| Formula | Symmetry | System | Functional | Remark | Result |
|---|---|---|---|---|---|
| (101) face of alpha-cristobalite SiO$_{2}$ carrying 4.9 hydroxyls per square nanometre as single silanols | - | N atom (in C10H26HfN3; bonded to 2 C and Hf; one of 2 alike) of the adsorbed product of the step O-Hf(NEt2)3* → O-Hf(NHEt)(NEt2)2* + CH2=CH2 (earlier: Hf(NEt2)4 binds at O-H and loses NEt2 as HNEt2), coverage 0.61 per nm² | HSE06 ΔSCF on r2SCAN+rVV10 geometries | not checked against measurements; the product may have lower forms | core-level N 1s binding-energy shift (relative to N bonded to 2 C and Hf in gaseous Hf(NEt2)4) 0.09 eV |
| amorphous In-Zn oxide (In:Zn = 1:2) | - | Zn atom (bonded to 5 O at 1.93 to 2.22 Å), defect-free, quenched sample 3 | HSE06 on r2SCAN geometries | such values missed their lab check; a learned potential made the glass | quadrupole coupling C_Q of ⁶⁷Zn -31.5 MHz |
| bilayer of α-In$_{2}$Se$_{3}$-type In$_{2}$S$_{3}$ (fourfold side up) on α-In$_{2}$Se$_{3}$-type In$_{2}$S$_{3}$ (fourfold side down) sliding from AbBcA BaCcB to AbBcA CbAaC stacking | - | at -2% biaxial strain, sites lettered from the bottom, anions in capitals | optB86b-vdW | not checked against measurements; a layer's own planes slip at some shifts, so it may keep its form only by symmetry; this method probably binds layers somewhat too strongly | interlayer binding energy 19.89 meV/Å² |
| GaAs | F-43m | Be on Ga's site at the As core of the Lomer edge dislocation, Burgers vector 1/2⟨110⟩, line along ⟨110⟩, glide plane (001), core structure: 5/7 ring, one defect per 16.0 Å of line | r2SCAN | the crystal between the cell's cores is strongly sheared | distance from Be to its nearest atom (at the core, charge -1) 2.16 Å; Löwdin charge of Be (at the core, charge -1) 1.38 e; distance of its best site from the core's centre (charge -1) 3.3 Å; excess Voronoi volume of its best site in the clean core (charge -1) -6.4 % |
| InAl$_{7}$N$_{8}$ | #8 | rhenium-for-indium substitution, an ordered alloy | r2SCAN with HSE06 band edges | - | lowest stable charge -1 e |
| one Sr atom on free-standing pristine monolayer 1T-SnS2 | - | - | r2SCAN+rVV10 | this method missed its lab check; may not be converged; at its deepest site an atom of Sn is displaced; a lower state that displaces an atom of the sheet isn't counted | binding energy (at its deepest site, against the free atom, positive if bound) 4.01 eV; energy relative to bulk Sr (at its deepest site) -2.04 eV |
| C in place of Si close to the boundary between the SiO$_{2}$ film and the 4H-SiC(1$\bar{1}$00) substrate | - | 0.3 Å into the 4H-SiC from interface 2, at a site bonded to 3 C + 1 O | HSE06 | one site in one model; includes a wider rearrangement of the stack; this method missed its lab check; includes rebonding | mass-weighted displacement ΔQ between the charge states (+2/0) 16.6 amu^½ Å |
| Zn$_{2}$SnO$_{4}$ (P$_{4122}$) with 6.25% of the Zn sites occupied by Ti (1.5×10²¹ cm⁻³) | - | periodic array of neutral dopants, site beside 6 O, at the undoped r2SCAN lattice, site symmetry 2, no spin-orbit coupling | HSE06 on r2SCAN geometries | not checked against measurements | shift on doping of the lowest level into which the valence band edge splits (majority spin) -0.420 eV; spectral weight of the lowest level into which the valence band edge splits (majority spin) 10 %; shift on doping of the second-lowest level into which the valence band edge splits (majority spin) -0.073 eV; spectral weight of the second-lowest level into which the valence band edge splits (majority spin) 47 %; shift on doping of the third-lowest level into which the valence band edge splits (majority spin) 0.020 eV; spectral weight of the third-lowest level into which the valence band edge splits (majority spin) 26 % |
| non-crystalline SiO$_{2}$ layer over a non-crystalline InGaZnO$_{4}$ underlayer | - | O atom (bonded to 2 Ga at 1.81 to 1.85 Å and 2 Zn at 2.18 to 2.27 Å; 3.3 Å from the defect's centre; 3.5 Å into the amorphous InGaZnO4 from the interface) at an O vacancy with added Cl (charge +1; 2.5 Å into the amorphous InGaZnO4 from the interface) in a stack | PBEsol ΔSCF on HSE06 geometries | atoms' shifts narrowly missed their lab check; one small model of the interface; includes a wider rearrangement of the stack | core-level O 1s binding-energy shift (relative to the mean line inside the amorphous InGaZnO4 without the defect) 0.57 eV; initial-state part of the O 1s shift (relative to the mean line inside the amorphous InGaZnO4 without the defect) 0.36 eV; final-state (screening) part of the O 1s shift (relative to the mean line inside the amorphous InGaZnO4 without the defect) 0.21 eV |
| amorphous phase of HfSiO$_{4}$ | - | reaction Si-O + NH3 → Si-NH2 + H-O of one molecule with one Si-O bond, at one 1.6 Å bond picked for a low transition state, with the attacked Si bonded to 4 O, and the leaving O to 2 Si at an angle of 130° to the bond, at the transition state | r2SCAN+rVV10 | a learned potential made the glass; the attacked bond doesn't fully break | Bader charge of the attacked Si 3.23 e; Bader charge of the leaving O -1.54 e; Bader charge of the molecule's N -1.59 e; Bader charge of the transferred H 0.60 e |
| amorphous In-Ga-Zn oxide (In:Ga:Zn = 1:4:1) | - | Ga atom (bonded to 4 O; 3.54 Å from the defect) at an O vacancy with one H 2.6 Å away (charge -1; as H on metal; the missing O was bonded to 1 In and 2 Ga; the metals nearest to the vacant site are Ga at 1.4 Å, In at 1.9 Å, Ga at 2.1 Å, Zn at 3.1 Å and Ga at 3.4 Å) | HSE06 on r2SCAN geometries | such values missed their lab check; a learned potential made the glass; metals trap two of the electrons, and in HSE06 such forms are almost never as stable as charge +1 | quadrupole coupling C_Q of ⁷¹Ga -19.5 MHz |
| Al(CH$_{3}$)$_{3}$* → Al(CH$_{3}$)$_{2}$* + CH$_{3}$* on the (111) face of Al$_{3}$Sc, Al/Sc-terminated, with 7.7 Br nm⁻² preadsorbed | - | 1.16 nm² cell | harmonic transition-state theory on r2SCAN+rVV10//rev-vdW-DF2 | the same calculation in rev-vdW-DF2 missed its lab check on clean surfaces' barriers; may be too fast, as any rise to the separated fragments isn't counted | log10 of the forward rate constant in s⁻¹ (200 °C) -7.7; log10 of the forward rate constant in s⁻¹ (300 °C) -4.7; log10 of the forward rate constant in s⁻¹ (400 °C) -2.6; log10 of the reaction probability per collision from the gas (300 °C, if the layer doesn't block it) -16.9 |
| amorphous ternary oxide containing indium and gallium in a mole ratio of 1 to 2 | - | Ga atom (bonded to 5 O; 2.39 Å from the defect) at an O vacancy holding two H (charge +2; as one H on metal and a hydroxyl; the missing O was bonded to 2 In and 1 Ga; nearest metals Ga at 1.9 Å, In at 2.7 Å, Ga at 3.0 Å, Ga at 3.2 Å and In at 3.4 Å) | LAK on r2SCAN geometries | such values missed their lab check; a learned potential made the glass | quadrupole coupling C_Q of ⁷¹Ga 20.4 MHz |
| substitutional Pd impurity at a lattice site 4.5 Å beneath the (0001) surface of Ti | - | - | rev-vdW-DF2 | magnetic, but relaxed without spin | height of Pd above the clean surface's top atoms -4.51 Å; displacement of Pd from the lattice site 0.02 Å; distance from Pd to the nearest Ti 2.82 Å; Bader charge of Pd -1.83 e; largest displacement of a host atom 0.09 Å |
| the aqueous cleavage of the Si-N bond of Si(OH)2F-NHSiH3 (a cluster model of silicon nitride) by OH⁻ with N(CH3)4⁺ | - | 3 further explicit waters, etchant at 1 mol/L, its parts already together, associative path | LC-ωPBE-D3(BJ)/SMD//B3LYP-D4 | this method missed its lab check | Gibbs energy of the fourth transition state relative to the separated reactants (Si-N breaks, 25 °C) -0.6 kJ/mol; Gibbs energy of the product complex relative to the separated reactants (25 °C) -49.7 kJ/mol |
| tantalum metal (Ta) | #229 | bromine atoms randomly occupying tantalum lattice sites, 3.0 per 100 lattice sites, atoms at rest, averaged over directions | r2SCAN + Kubo-Greenwood on PBEsol geometries | - | residual resistivity 23.0 μΩ cm; residual resistivity per defect concentration 7.7 μΩ cm per % of sites |